Simulation summary

With DFT (r2SCAN), we obtain for Yb4Os7Ge6 (Im-3m) a per-atom electron population of the occupied Yb(5d) states of 2.3, an ytterbium 5d band centre (filled states only, Fermi level at zero) of -3.88 eV, a per-atom electron population of the occupied Yb(4f) states of 13.4, an ytterbium 4f band centre (filled states only, Fermi level at zero) of -0.86 eV, a per-atom electron population of the occupied Os(5d) states of 7.0 and an osmium 5d band centre (filled states only, Fermi level at zero) of -2.46 eV.
With DFT (r2SCAN), we obtain for MoMnIrGe (F-43m) a per-atom electron population of the occupied Ge(4s) states of 1.3, a germanium 4s band centre (filled states only, Fermi level at zero) of -10.24 eV, a per-atom electron population of the occupied Ge(4p) states of 2.9 and a germanium 4p band centre (filled states only, Fermi level at zero) of -4.93 eV.